DFT results

SevenNet-l3i5 (machine-learned potential) run on HfPd2Sr (space group P4/mmm, no. 123) finished: lowest zone-center optical phonon frequency (negative if imaginary) = 40.73 1/cm
PBEsol run on Mo2Al3 (space group C2/m) finished: lowest zone-center optical phonon frequency (negative if imaginary) = 143.8 1/cm, electron-phonon mass enhancement parameter λ = 0.903, electron MFP at 300 K = 2.482 nm